First-principles data

hydroxylated (-111) surface of monoclinic HfO<sub>2</sub> with 2.3 terminal OH/nm² and 2.3 bridging OH/nm², band of the bend of OH bonded to two Hf (mixed with the Ti-O stretch of O bonded to Hf and Ti; the 4th highest in wavenumber of 5 such; one mode per cell) at the reacting site after the step O-H* + TiCl4 → O-TiCl3* + HCl, 1.3 nm² cell by r²SCAN+rVV10 (remark: not checked against measurements; the product may have lower forms) => infrared band strength per cell for out-of-plane polarisation 7.5 km/mol
ZnInGaO4 (space group R3m), As on Ga's site, ordered model, neutral, 1e20 defects/cm³ by PBEsol (partly with r²SCAN force constants) + T-matrix and Boltzmann transport (remark: the same calculation in r2SCAN missed its lab check; the real, disordered material conducts heat much less well) => c-axis lattice thermal conductivity κ<sub>L</sub> at 300 K 13.6 W/m·K
β-gallium(III) oxide, mercury dopant on a gallium site, charge +1, spin 1, on the Ga site with 6 O at a mean 2.00 Å, about Cs symmetry, nucleus: Hg with 6 O at 2.09 to 2.20 Å, part of the defect and with the most spin by DD-PBE0 on HSE06 geometries => local spin population from Voronoi analysis 0.413 electrons
p(2×1)-O/Mo(110) with O at 0.5 ML in 3-fold hollow sites, recoil ejection of Mo from the surface, kick along the outward normal to the Mo atom, which has 10 Mo-Mo and 2 Mo-O bonds to the surface and lies 1.12 Å below the highest atom, 1.12 nm² cell at 0 K, one trajectory after a recoil of 11.75 eV by r²SCAN molecular dynamics => backward pull on the Mo atom 104.78 fs into the trajectory 1.67 eV/Å, backward pull on the Mo atom 131.78 fs into the trajectory 1.18 eV/Å, backward pull on the Mo atom 164.77 fs into the trajectory 0.55 eV/Å, backward pull on the Mo atom 203.77 fs into the trajectory 0.16 eV/Å
a-SiO<sub>2</sub> terminated by OH at an areal density of 4.1 nm⁻², band of the O-H stretch of hydrogen-bonded OH bonded to Si (one mode per cell) at the reacting site after the step O-H* + O-HfI3* → (O)2HfI2* + HI (earlier: HfI4 binds at O-H and loses I as HI), 1.5 nm² cell by r²SCAN+rVV10 (remark: such values missed their lab check in r2SCAN+rVV10; one small patch, and a learned potential made the glass; the product may have lower forms; rough for a hydrogen-bonded group) => anharmonicity-corrected wavenumber (Morse model) 3338 cm^-1
wurtzite gallium(III) nitride, complex formed by interstitial beryllium and a phosphorus dopant on a nitrogen site, charge +2, Cs symmetry, local vibrational mode: the 4th highest of 6, in a phonon gap by r2SCAN => kinetic energy distribution (KED) fraction for the Be atom in the defect 0.45, fraction of the mode's kinetic energy on an N atom 1.70 Å from the defect's Be (largest fraction among 3 such atoms) 0.11, fractional contribution to the mode kinetic energy from a P atom in the neighbourhood of the defect 0.09, mode kinetic energy fraction on N at 1.70 Å from the defect Be atom (2nd highest value among 3 such neighbors) 0.07, squared amplitude of the normalized mass-weighted eigenvector on a Ga atom 2.26 Å from the defect Be 0.07, mode kinetic energy fraction on N at 1.70 Å from the defect Be atom (3rd highest value among 3 such neighbors) 0.06
Al-site Ag at the [1-10] symmetric tilt Σ3 (111) grain boundary in CsCl-type RuAl, most stable site, one solute atom per 0.62 nm² by r2SCAN => nearest Ru neighbor distance of the Ag solute 2.72 Å, nearest Al neighbor distance of the Ag solute 3.12 Å, Bader charge of the silver solute -0.11 e, atomic magnetic moment of the Ag solute, Hirshfeld partitioning 0.00 μB, V<sub>Voronoi</sub> of the Ag solute 16.4 Å^3
gaseous CrO2F2, name: difluorodioxochromium by binary-encounter-Bethe (BEB) theory on G0W0 levels//ωB97X-D3(BJ) (remark: not checked against measurements) => Maxwellian electron-impact ionization rate coefficient at T<sub>e</sub> = 2 eV 2.9e-17 m³/s, Maxwellian electron-impact ionization rate coefficient at T<sub>e</sub> = 3 eV 4.5e-16 m³/s, Maxwellian electron-impact ionization rate coefficient at T<sub>e</sub> = 5 eV 4.8e-15 m³/s, Maxwellian electron-impact ionization rate coefficient at T<sub>e</sub> = 10 eV 3.6e-14 m³/s
the reaction Ni(CH2CHCH2)2* → Ni(CH2CHCH2)* + CH2CHCH2* on Ni/Si-terminated NiSi(111) precovered with 1.7 CH2CHCH2 per nm², 1.16 nm² cell by optB88-vdW//rev-vdW-DF2 (remark: the same calculation in rev-vdW-DF2 missed its lab check on clean surfaces' barriers; the layer rearranges into a higher form than its reference, and a lower one may exist) => barrier height from the adsorbed reactant to the transition state 0.13 eV, apparent activation energy relative to the gas-phase reactant -2.03 eV
a-InGaZnO (In:Ga:Zn = 1:2:1), O atom (bonded to 1 In, 1 Ga and 1 Zn at 1.82 to 2.14 Å), defect-free, quenched sample 5 by HSE06 on r²SCAN geometries (remark: such values missed their lab check; a learned potential made the glass) => C_Q (e²qQ/h) of ¹⁷O 4.96 MHz
alpha-aluminum oxide, chromium dopant on an aluminum site, charge -2, spin 5/2, about C3 symmetry, nucleus: O with 4 Al at 1.86 to 1.98 Å, 2.99 Å from the atom with the most spin, mean of 3 alike by DD-PBE0 on HSE06 geometries => isotropic part of the ¹⁷O hyperfine tensor -4.28 MHz, ¹⁷O dipolar hyperfine coupling T (A∥ = a<sub>iso</sub> + 2T) -0.74 MHz, ¹⁷O quadrupolar coupling constant C<sub>Q</sub> 2.27 MHz, local spin population from Voronoi analysis 0.029 electrons
clean Rh(111), reaction Cl* + SiMe3* → SiMe3Cl (ligand's removal by a reducing agent's fragment; following SiMe3Cl → SiMe3* + Cl*; the grafted Si is bonded to one Rh of the surface), 0.99 nm² cell by r²SCAN+rVV10 (remark: r2SCAN+rVV10's magnetism here may be an artefact) => Bader charge on the reacting Si atom in the transition state 2.64 e, Bader charge on the reacting Cl atom in the transition state -0.57 e
Si(100)-(2×1):Cl with one Cl on each dimer atom, etch step (*Si)SiCl3 + Br(g) → *Si• + SiBrCl3(g) (Br• breaking the last Si-Si back bond; once the site has reacted with 2 Cl2), 1.18 nm² cell by r²SCAN+rVV10 (remark: this method missed its lab check on barriers; a lower path may exist; includes the strain of a crowded layer; its electronic state is in doubt; semilocal DFT tends to lower or remove radicals' barriers) => reverse barrier height referenced to the adsorbed products 4.45 eV
zirconium disilicide (space group Cmcm), aluminum dopant on a zirconium site, rich limits set by the pure elements or spontaneous vacancies, ignoring other compounds by optB86b-vdW on r²SCAN geometries (remark: not checked against measurements) => Al impurity formation energy in the Zr-rich limit, referenced to bulk Al 3.83 eV, Al impurity formation energy in the Si-rich limit, referenced to bulk Al 1.82 eV
IrO(CH2CHCHCH2) adsorbed on Ir(100) by rev-vdW-DF2 (remark: some starts fell apart, so it may be short-lived) => shortest bond from adsorbate Ir to surface Ir 2.52 Å, shortest C–Ir bond length between adsorbate and surface 2.13 Å, shortest O–Ir bond length between adsorbate and surface 1.94 Å, r(Ir–C) within the adsorbate 2.06 Å, internal C-C bond length of the adsorbate 1.49 Å, r(Ir–O) within the adsorbate 1.88 Å
the reaction CH3OH* → CH3* + OH* on Ru(10-15) precovered with 5.9 C2H5 per nm², 1.35 nm² cell by harmonic transition-state theory on rev-vdW-DF2 (remark: this method missed its lab check on clean surfaces' barriers; the layer rearranges into a higher form than its reference, and a lower one may exist; the layer rearranges into a lower form than its reference; the layer has a lower arrangement that the search missed; the search may have missed a lower arrangement of the layer) => log10 of the reverse rate constant in s⁻¹ at 300 °C, per site at unit coverages -3.1
C on As's site with added H near the interface of Al2O3 on As-terminated In0.5Ga0.5As(001), 3.8 Å into the In0.5Ga0.5As from interface 1, the upper As-terminated (001) face of In0.5Ga0.5As against Al2O3 by HISS (remark: one site in one model; shallow levels aren't counted) => thermodynamically stable charge state for all Fermi levels in the In<sub>0.5</sub>Ga<sub>0.5</sub>As gap 0.00 e
RuTi (space group Pm-3m), carbon diffusing interstitially, at the highest saddle for diffusion in three dimensions, C next to 2 Ti and 2 Ru by r2SCAN (remark: rough, from a coarse k-mesh) => defect relaxation volume 10.5 Å^3
wurtzite aluminum nitride (space group P6<sub>3</sub>mc), palladium dopant on an aluminum site, charge -1, spin 1, about Cs symmetry, nucleus: Al with 4 N at 1.81 to 1.90 Å, 3.16 Å from the atom with the most spin, mean of 2 alike by HSE06 (remark: the isotropic part lacks core polarization) => isotropic hyperfine parameter a for ²⁷Al 2.34 MHz, axial part b of the aluminum-27 hyperfine interaction (A∥ = A<sub>iso</sub> + 2b) 0.61 MHz
solid Rh(C10H16)(C5Me5) (C10H16 has SMILES CC1=C(C)C(C)C(C)=C1C), molecular crystal, space group Pbca, 8 formula units per primitive cell by PBE0-D4//rev-vdW-DF2 (remark: the same calculation in rev-vdW-DF2 missed its lab check on differences between like compounds) => static sublimation energy without vibrational contributions 92.0 kJ mol⁻¹, subl. enthalpy (298 K, ΔE<sub>static</sub> − 2RT approximation) 87.0 kJ mol⁻¹, dispersion component (D4) of the static energy of sublimation 107.2 kJ mol⁻¹
(22-43)[1-100] symmetric tilt GB in hcp Zr by r2SCAN (remark: this method missed its lab check; may depend on the cell's size) => GBE 0.611 J/m^2, V<sub>xs</sub>/A 0.07 Å
m-zirconium dioxide, complex formed by interstitial fluorine and a lanthanum dopant on a zirconium site, charge -2, atom: F with 3 Zr at 2.25 to 2.81 Å, 8 O at 2.38 to 2.87 Å and 1 La at 2.48 Å, part of the defect by r2SCAN => ground-state partial charge on fluorine from Bader analysis -0.81 e
gaseous WCl5(NCMe), name: (acetonitrile)pentachlorotungsten by binary-encounter-Bethe (BEB) theory on G0W0 levels//ωB97X-D3(BJ) (remark: not checked against measurements) => electron-impact TICS at 70 eV 29.9 Å², electron-impact TICS at 100 eV 28.6 Å², electron-impact TICS at 200 eV 22.1 Å², electron-impact TICS at 500 eV 12.7 Å², electron-impact TICS at 1000 eV 7.66 Å²
TaN (space group P-6m2), Zn migration by the vacancy mechanism, on N's site, paired with a vacancy of N, rich limits set by the pure elements or spontaneous vacancies, ignoring other compounds by PBEsol on r²SCAN geometries (remark: the same calculation in r2SCAN missed its lab check; may not be converged with the cell's size; diffusion in real samples may be far faster) => activation energy of diffusion with equilibrium vacancies, Ta-rich 4.87 eV, activation energy of diffusion with equilibrium vacancies, N-rich 7.54 eV